Calculated properties

Formula	Symmetry	Case	Theory	Remark	Result
TS for Cl penetration into the Ni/Si-terminated NiSi(111) surface	-	axes b < a < c, 1.3 Cl atoms/nm², between its most stable site on the surface and that 2.15 to 4.3 Å deep	rev-vdW-DF2	a whole plane shifted sideways, so it may depend on the slab's size; the saddle leads to a state with a displaced host atom	z(Cl) − z(top atoms of clean surface) -2.28 angstrom; Cl–Si NN distance 2.35 angstrom; QTAIM charge of Cl -0.66 e
calcium interstitial in amorphous Zn$_{2}$SiO$_{4}$	-	charge q = +2, average of all cells	r²SCAN+rVV10 on r²SCAN geometries	not checked against measurements; a learned potential made the glass; a lower path may be missing	barrier to diffuse 10 Å from its lowest-energy site 2.57 eV
copper dialuminide (CuAl$_{2}$)	I4/mcm	C16, tension ∥ [001], all other σ$_{ij}$ = 0	r2SCAN	-	transverse strain ε_[100] under an applied tensile strain of 1% -0.2 %; transverse strain ε_[100] under an applied tensile strain of 2.5% -0.6 %; transverse strain ε_[100] under an applied tensile strain of 5% -1.2 %; transverse strain ε_[100] under an applied tensile strain of 5.6% -1.4 %; transverse strain ε_[100] under an applied tensile strain of 6.2% -1.6 %; transverse strain ε_[100] under an applied tensile strain of 6.9% -1.9 %
oxidation of the Si–Ge bond in the SiGe cluster model Si(GeH$_{3}$)$_{3}$-GeH$_{3}$ by ClO⁻ in water	-	one-step oxidation, [etchant] = 1 M, 3 extra explicit H2O	ωB97M-V/SMD//B3LYP-D4	this method missed its lab check	electronic energy change on forming the reactant complex from the isolated reactants -28.1 kJ mol⁻¹; electronic energy of the transition state relative to the separated reactants (Si-O forms, Ge-O forms, Si-Ge breaks and O-Cl breaks) 8.5 kJ/mol; electronic energy ΔE of the product complex referenced to the free reactants -424.8 kJ mol⁻¹
missing O atom with H added, near the boundary of amorphous HfO$_{2}$ on amorphous SiO$_{2}$	-	distance from interface 1 into the amorphous HfO$_{2}$: 5.5 Å	r2SCAN	one site in one model; the passivant doesn't stay bonded at the defect; the same calculation in HSE06 missed its lab check	E(+3/+1) − E$_{V}$, with E$_{V}$ of amorphous HfO$_{2}$ 2.11 eV
crystalline Si$_{3}$Ge (P-4m2) with 7.5×10²⁰ cm⁻³ of Tl impurities at 6.25% Ge-site occupancy	-	ordered alloy, neutral dopants in a periodic supercell, undoped r2SCAN lattice parameters, without SOC	LAK on r²SCAN geometries	not checked against measurements	number of valence-band holes per acceptor 1
α-cristobalite SiO2(101) with 4.9 single silanols per nm²	-	O atom (in HORu; bonded to H and Ru; accepting an H bond from O) of the adsorbed product of the step O-Ru(EtCp)* + H2O + H2O → O-Ru(OH)* + EtCpH + H2O (earlier: Ru(EtCp)(dmpd) binds at O-H and loses dmpd as Hdmpd; dmpd = 2,4-dimethylpentadienyl), coverage 0.61 per nm²	HSE06 ΔSCF on r²SCAN+rVV10 geometries	not checked against measurements; the product may have lower forms	O 1s chemical shift referenced to the oxygen atom bonded to 2 H in the free H$_{2}$O molecule -2.15 eV
amorphous indium-gallium oxide (1:1 In:Ga)	-	In atom (bonded to 6 O; 3.64 Å from the defect) at an O vacancy with one H 3.4 Å away (charge -1; as H on metal; the missing O was bonded to 3 In and 1 Ga; the metals nearest to the vacant site are In at 1.5 Å, In at 2.0 Å, Ga at 2.2 Å, In at 3.3 Å and Ga at 3.6 Å)	r2SCAN	such values missed their lab check, which had only other elements; a learned potential made the glass; metals trap two of the electrons, and in HSE06 such forms are almost never as stable as charge +1	C_Q(¹¹⁵In) -71 MHz; quadrupolar asymmetry parameter η$_{Q}$ 0.70
Be on Ta's site in amorphous Ru37Ta37N26	-	mean over sites	r2SCAN	not checked against measurements; a learned potential made the glass; some hops differ from the host atom's; only 1 site gave a value; sites were chosen for an easy hop of the host's atom	Q − Q$_{self}$ for the vacancy hop, with Ta as the self-diffusing atom (barrier difference less binding) -1.75 eV
rutile germania	-	Mg interstitial, charge state +2, free-carrier scattering neglected, defect concentration 1 × 10²⁰ cm⁻³, T = 300 K, RTA	PBEsol (partly with r²SCAN force constants) + T-matrix and Boltzmann transport	the same calculation in r2SCAN missed its lab check on dopants that give free carriers; the defect's scattering is probably a little low	vibrational frequency below which modes carry 50% of the phonon heat flux 3.5 THz; phonon mean-free-path threshold below which 50% of heat conduction occurs 50 nm
bare Mo(110) surface	-	band of the rock of CH3 bonded to Mo and Si (mixed with the rock of CH3 bonded to Si; the highest in wavenumber of 3 such; one mode per cell) at the reacting site after the step SiMe3(NMe2) → SiMe3* + NMe2*, simulation cell of 1.1 nm²	rev-vdW-DF2	not checked against measurements; the product may have lower forms	surface-normal component of the infrared intensity per cell 20 km/mol
bare monoclinic HfO2(001)	-	surface Hf atom (bonded to 4 O, and to C of the adsorbate; 0.8 Å below the adsorbate-free surface's top heavy atom) beside intact adsorbed C2H4, coverage 0.95 per nm²	r²SCAN ΔSCF on r²SCAN+rVV10 geometries	its lab check passed, but had no case like this; the surface is metastable, as it has a lower form; its calibration, in a metal, may not carry over; a bond of the surface opens; less sure for a transition metal in a compound	Hf 4f7/2 core-level binding energy (CLBE, from the surface's pre-adsorption vacuum level, aligned to one measured peak) 21.79 eV
polar orthorhombic (Pca21) HfO2 with Sr on 6.25% of the cation sites and W on 6.25% of the cation sites	-	stress-free, one quasi-random Hf28Sr2W2O64 cell, uniform polarization reversal with the polar and spacer layers swapping roles	r²SCAN+rVV10	-	mean displacement of the anion sublattice relative to the cation sublattice 0.564 angstrom; effective anion charge averaged over the switching path -1.96 e
O3 adsorbed on bare Ni(100)	-	coverage 1.04 per nm², intact	r²SCAN+rVV10	at best metastable, as a reacted form is lower in r2SCAN+rVV10	net charge of the adsorbed species by Bader partitioning -1.16 e; adsorbate-induced work-function shift, Δφ 0.39 eV; modulus of the adsorbate's Hirshfeld-projected spin magnetic moment 0.19 μ_B
clean (001) face of TiSi$_{2}$ in the C54 structure	-	surface Ti atom (bonded to 7 Si, and to O of the adsorbate; level with the adsorbate-free surface's top heavy atom; one of 2 alike) beside intact adsorbed Mo(CO)6, θ = 0.64 nm⁻²	r²SCAN+rVV10	the thin slab distorts; the surface is metastable, as it has a lower form; at best metastable, as a reacted form is lower	shortest Ti–Si bond 2.54 angstrom; d$_{max}$(Ti–Si) 2.89 angstrom; Ti–O bond length to the adsorbate 2.14 angstrom
N at the Σ9 (111)/(-1-15)[1-10] asymmetric tilt grain boundary in fcc Cu	-	interstitial segregant, 3.01 atoms/nm² of boundary	r²SCAN + Landauer transport	this method missed its lab check on pure metals' clean boundaries; a lower structure may exist; may not be converged	RA_doped − RA_clean 0.242 fΩ m²; areal resistance 0.385 fΩ m²; mean electron reflection probability for incidence from the (111) grain 29.7 %; mean electron reflection probability for incidence from the ($\bar{1}$$\bar{1}$5) grain 30.6 %; Landauer conductance divided by cross-sectional area 0.7837 ×10¹⁵ S/m²
carbon (C)	Fd$\bar{3}$m	native C interstitial complexed with a substitutional Ge dopant, charge +1, spin 1/2, about C1 symmetry, nucleus: C with 3 C at 1.30 to 1.44 Å, part of the defect and with the most spin	r²SCAN on HSE06 geometries	in a test radical the isotropic part was over 25% off the all-electron value	carbon-13 contact hyperfine coupling 141 MHz; axial component b of the carbon-13 hyperfine tensor (A∥ = a + 2b) 61.4 MHz
amorphous indium-gallium oxide (1:2 In:Ga)	-	In atom (bonded to 6 O at 2.12 to 2.31 Å), defect-free, melt-quenched sample 3	LAK on r²SCAN geometries	such values missed their lab check, which had only other elements; a learned potential made the glass	C_Q(¹¹⁵In) 234 MHz
amorphous Ga-Zn oxide (Ga:Zn = 2:1)	-	O atom (bonded to 2 Ga and 1 Zn; 3.08 Å from the defect) at an O vacancy (charge +2; the missing O was bonded to 3 Ga; nearest metals Ga at 2.0 Å, Ga at 2.5 Å, Ga at 3.1 Å, Ga at 3.5 Å and Ga at 3.5 Å)	r2SCAN	not checked against measurements; a learned potential made the glass; without the cell's charged background, about 0.2 eV higher per unit of positive charge; with the core hole its sign may differ	initial-state ΔBE(O 1s) vs. the O mean in the defect-free film 0.16 eV; initial-state oxygen 1s core-electron binding energy minus that of the same atom without the defect -0.05 eV
amorphous indium-gallium oxide (1:5 In:Ga)	-	Ga atom (neighbours O at 1.86, 1.86 and 1.87 Å; H at 1.53 Å; nearest metal Ga at 2.94 Å; 1.53 Å from the defect) at an O vacancy holding one H (charge -1; as H on metal; the missing O was bonded to 3 Ga; nearest metals Ga at 1.8 Å, Ga at 1.8 Å, Ga at 2.0 Å, Ga at 3.3 Å and Ga at 3.6 Å)	HSE06 ΔSCF on r²SCAN geometries	not checked against measurements; a learned potential made the glass; metals trap two of the electrons, and in HSE06 such forms are almost never as stable as charge +1; without the cell's charged background, about 0.2 eV higher per unit of positive charge	ΔE$_{B}$(Ga 2p) with respect to the pristine-film Ga average -0.55 eV
wurtzite AlN	P63mc	Li on Al's site next to a vacancy of N, charge 0, spin 1/2, about Cs symmetry, nucleus: N with 4 Al at 1.85 to 1.91 Å, 1.85 Å from the atom with the most spin, mean of 2 alike, the higher in isotropic coupling's size of 2 such	PBEsol on HSE06 geometries	-	isotropic ¹⁴N hfcc 5.56 MHz; nitrogen-14 anisotropic hyperfine parameter (A∥ − a)/2 1.51 MHz; ¹⁴N NQCC 0.32 MHz; local spin population from Voronoi analysis 0.032 electrons
HfZrO4	Pc	vacancy of Hf, net spin 0 μB at charge 0 and 1 μB at charge -1	HISS	the same atoms are lower as another defect; a lower electronic state was found; the host also self-traps holes; such values missed their lab check	E$_{abs}$ for hole photoemission to the valence band from q = 0 (vertical) 6.47 eV
bare WC(0001), ending in W	-	ordered monolayer of the phosphonic acid C10H6F17O3P (R-PO(OH)2 → RPO3H* + ½ H2, R = 1H,1H,2H,2H-perfluorodecyl), 2.28 molecules/nm², 1 per cell	BEEF-vdW on rev-vdW-DF2 geometries	this kind of calculation missed its lab check; such changes were mostly too negative	Φ$_{coated}$ − Φ$_{uncoated}$ -1.61 eV
a-InGaZnO (In:Ga:Zn = 5:1:3)	-	O atom (bonded to 3 In and 1 Zn at 2.12 to 2.48 Å), defect-free, melt-quenched sample 6	LAK on r²SCAN geometries	such values missed their lab check; a learned potential made the glass	¹⁷O quadrupolar coupling constant C_Q 2.74 MHz